DFT results

Formula & Space group & Case & Method & Remark & Result \\
\hline
Hf3ScTi4Si8 & Pm & - & DFT-PBE & - & density of electronic states g(E) within roughly 0.4 eV on either side of the Fermi level 0.398 states/eV per atom \\
Ta6CN2 & P-31m & P-31m order with 33% unlike pairs & DFT-r2SCAN & - & density of electronic states g(E) within roughly 0.4 eV on either side of the Fermi level 0.292 states/eV per atom; energy difference ΔE with respect to the P312 ordered configuration 7.156 meV per atom \\
Co8Sb3As & No. 99 & - & DFT-PBEsol & - & density of electronic states g(E) within roughly 0.4 eV on either side of the Fermi level 1.359 states/eV per atom; electron spin polarization in an energy window around E_F -38.69 %; largest on-site spin moment 1.135 μ_B \\
Nb8C5N & No. 65 & - & DFT-r2SCAN & - & density of electronic states g(E) within roughly 0.4 eV on either side of the Fermi level 0.386 states/eV per atom \\
Mn2AsCl & No. 99 & - & vdW-DF-cx & doubtful: it relaxed to a cell whose proportions differ from the given one's by over 8% & density of electronic states g(E) within roughly 0.4 eV on either side of the Fermi level 0.274 states/eV per atom; largest on-site spin moment 3.795 μ_B \\
AlGa3N3As & No. 156 & - & DFT-r2SCAN & - & density of electronic states g(E) within roughly 0.4 eV on either side of the Fermi level 0.086 states/eV per atom \\
Be12V & I4/mmm & -1% biaxial strain in the (001) plane & DFT (LDA) & - & density of electronic states g(E) within roughly 0.4 eV on either side of the Fermi level 0.236 states/eV per atom; largest on-site spin moment 0.000 μ_B \\
Sb2Sr2MgFe2O8 & No. 139 & - & optB88-vdW & doubtful: the average over energy may be far from the value at the Fermi level itself, and can even change the other way & density of electronic states g(E) within roughly 0.4 eV on either side of the Fermi level 0.294 states/eV per atom; electron spin polarization in an energy window around E_F -49.01 % \\
Al5InN3As3 & No. 156 & - & rSCAN & - & density of electronic states g(E) within roughly 0.4 eV on either side of the Fermi level 0.169 states/eV per atom \\
RbCuF3 & Pm-3m & on the lattice of RbMnF3 & LAK & - & density of electronic states g(E) within roughly 0.4 eV on either side of the Fermi level 0.407 states/eV per atom \\
Zr10Al3As3 & P-62m & on the lattice of Zr10Al3Sb3 & DFT-PBE & - & density of electronic states g(E) within roughly 0.4 eV on either side of the Fermi level 0.645 states/eV per atom \\
Ta5SiC6 & No. 157 & - & DFT (LDA) & - & density of electronic states g(E) within roughly 0.4 eV on either side of the Fermi level 0.346 states/eV per atom \\